Computed values

Hf2VS2Se4 in P3m1, on the lattice of Hf2TaS2Se4 by r²SCAN+rVV10 -> net moment 0.12 μB/atom
Chevrel-phase NpMo₆Se₈ by GGA-PBEsol -> net moment 0.22 μB/atom